interstitial H in amorphous InGaZnO4 (cooled at 3 K/ps), mean over 4 sites with 1 In + 2 Zn around the hydroxyl's O / HSE (remark: a learned potential made the glass; not checked against measurements) / lowest single-hop barrier (charge +1, the proton moves to another O) 0.71 eV